Calculated properties

At the revTPSS level, ordered Sn0.25Si0.5Ge0.25O2 (No. 6) (remark: doubtful: it includes the strain energy of another functional's geometry) shows a formation energy referenced to the P2/m phases of SnSi3O8 and SnGe3O8 of 14.70 meV per atom. According to revTPSS, ordered Sn0.25Si0.25Ge0.5O2 (No. 10) (remark: doubtful: it includes the strain energy of another functional's geometry) has a formation energy referenced to the P2/m phases of SnSi3O8 and SnGe3O8 of 13.52 meV per atom.